- free-standing single layer of 1T-ZrSe2 with one adsorbed palladium atom: dielectric-dependent range-separated hybrid r2SCAN (remark: depends on the cell's size; the defect holds the carrier little better than the perfect sheet does; one charge is never the lowest in HSE06 (negative U); such values missed their lab check) (+/0) donor level above the valence band -0.13 eV, (+/0) donor level below the conduction band 1.95 eV, position of the +1/0 defect transition level relative to E_vac -6.63 eV
- HfZrO4 (P-1), interstitial Cr, an ordered alloy: r2SCAN with HSE06 band edges (remark: a lower state may be missing; less sure for a partly filled d or f shell; a charge may not be stable; the host's gap may be too narrow) (+/0) donor level above the valence band 4.81 eV, (+/0) donor level below the conduction band 0.57 eV, (0/-) acceptor level above the valence band 4.91 eV, (0/-) acceptor level below the conduction band 0.47 eV
- c-silicon, Zn–Sb defect pair (Zn_Si–Sb_Si), most favourable atomic arrangement for each defect charge: HSE06 (0/-) acceptor level above the valence band 0.31 eV, shift per unit pressure of the (0/-1) defect level measured from the valence band edge, ET − EV -4 meV/GPa, pressure derivative of the (0/-1) level depth below the conduction-band minimum -13 meV/GPa
- wurtzite BeO (P63mc), interstitial Au: DD-RSH-CAM (remark: a lower state may be missing; spin-orbit coupling matters here, and is left out; the carriers may be the host's own; less sure for a partly filled d or f shell; the host's gap may be too wide; the guest may have taken a host atom's site; this method missed its lab check) (+/-) transition level above the valence band 7.35 eV, (+/-) transition level below the conduction band 4.32 eV
- Ni-for-Pt substitution with an adjacent Se vacancy in isolated monolayer 1T-PtSe2: dielectric-dependent range-separated hybrid r2SCAN (remark: such values missed their lab check) (-/2-) double acceptor level above the valence band 2.72 eV, (-/2-) double acceptor level below the conduction band -0.24 eV, position of the -1/-2 defect transition level relative to E_vac -3.73 eV
- MgZnO2 (Pmc21), interstitial B, an ordered alloy: r2SCAN with HSE06 band edges (remark: a lower state may be missing; an unsure finite-size correction; the host's gap may be too narrow) (3+/+) transition level above the valence band 2.71 eV, (3+/+) transition level below the conduction band 1.16 eV
- double Cl substitution at adjacent upper and lower S sites of an isolated 2H-WS2 monolayer: HSE06 (remark: such values missed their lab check) (2+/+) double donor level above the valence band 0.45 eV, (2+/+) double donor level below the conduction band 1.92 eV, position of the +2/+1 defect transition level relative to E_vac -5.67 eV, (+/0) donor level above the valence band 1.32 eV, (+/0) donor level below the conduction band 1.04 eV, position of the +1/0 defect transition level relative to E_vac -4.80 eV
- triclinic ordered GeSe0.25S0.75 (P-1), Ge-site C (C_Ge), chemically ordered alloy, 2i lattice site, coordination shell of 2 S and 1 Se with mean radius 2.47 Å: r2SCAN+rVV10 with HSE06 band edges (-/2-) double acceptor level above the valence band 1.26 eV, (-/2-) double acceptor level below the conduction band 0.36 eV